Calculated properties

compound & system & method & remark & log10(equilibrium coverage) of the molecularly adsorbed species at 250 °C, as a fraction of sites and with reactions neglected \\
\hline
pristine (100) surface of TiN & H2O adsorbed on a full inhibitor layer of trimethoxy(propyl)silane (bound by Si(nPr)(OMe)3 → SiC5H13O2* + CH3O*; 1.7 per nm²), surface cell area 1.78 nm², p = 10 Pa & transition-state theory on r2SCAN+rVV10 & this method missed its lab check on layers' densities and losses & -6.2 \\
pristine Ru(0001) & H2O adsorbed on a full inhibitor layer of 2,2,6,6-tetramethyl-3,5-heptanedione (enol) (bound by Hthd → C11H19O2* + ½ H2; 1.9 per nm²), surface cell area 1.57 nm², p = 10 Pa & transition-state theory on r2SCAN+rVV10 & this method missed its lab check on layers' densities and losses; the reference surface relaxed to a lower form & -0.2 \\
bare a-HfO2 & (cyclopentadienyl)tris(dimethylamido)hafnium adsorbed, surface cell area 1.19 nm², p = 10 Pa & transition-state theory on r2SCAN+rVV10 & crowded by its periodic images; one patch of a glass that a learned potential made & 0.0 \\
bare W(110) & methoxo(methyl)bis(methylcyclopentadienyl)hafnium adsorbed on a full inhibitor layer of aniline (bound by aniline → C6H6N* + ½ H2; 2.7 per nm²), less one molecule per cell,, 1.48 nm² cell, gas at 10 Pa & transition-state theory on r2SCAN+rVV10 & not checked against measurements; with estimated vibrations & -4.0 \\
amorphous Al2O3 (7.2 OH per nm²) after chemisorption of CoCp2 as O-Co(C5H5)* at O-H* sites with release of CpH & H2 adsorbed, surface cell area 1.11 nm², p = 10 Pa & transition-state theory on HSE06-D3(BJ)//r2SCAN+rVV10 & not checked against measurements; includes a rearrangement of the surface; its electronic state is in doubt; one patch of a glass that a learned potential made; the precursor's own reaction is doubtful; the slab has a lower form & -11.3 \\
amorphous SiO2 with 4.1 OH/nm² & tetrakis(dimethylamido)hafnium adsorbed on a full inhibitor layer of (dimethylamino)dimethyl(octyl)silane (bound by SiMe2(nOct)(NMe2) + H* → SiC10H23* + C2H7N; 2.8 per nm²), less one molecule per cell,, surface cell area 1.45 nm², p = 10 Pa & transition-state theory on optB88-vdW//r2SCAN+rVV10 & not checked against measurements; a better pose may have been missed; one patch of a glass that a learned potential made; the reference layer relaxed to a lower form; the slab has a lower form; with estimated vibrations & -4.9 \\
pristine Cu(111) & H2 adsorbed on a full inhibitor layer of butyl(dimethylamino)dimethylsilane (bound by SiMe2(nBu)(NMe2) → SiC8H20N* + ½ H2; 1.3 per nm²), surface cell area 1.48 nm², p = 10 Pa & transition-state theory on optB88-vdW//r2SCAN+rVV10 & r2SCAN+rVV10 missed its lab check on layers' densities and losses & -7.2 \\
bare c-TaN(100) (distorted) & HfCl4 adsorbed on a full inhibitor layer of pyridine (bound by pyridine → C5H4N* + ½ H2; 5.2 per nm²), surface cell area 1.54 nm², p = 10 Pa & transition-state theory on rev-vdW-DF2//r2SCAN+rVV10 & not checked against measurements; its electronic state is in doubt; the ideal slab's distortion is peculiar to this cell; the reference layer relaxed to a lower form; with estimated vibrations & -10.2 \\